| formula | symmetry | case | method | strain energy [meV atom⁻¹] | applied uniaxial stress (σ > 0 for tension) [GPa] |
|---|---|---|---|---|---|
| In₄Ga₃P₃As₄ | R3m, #160 | -1.5% uniaxial strain along [0001] | DFT (PBEsol) | 1.944 | -1.675 |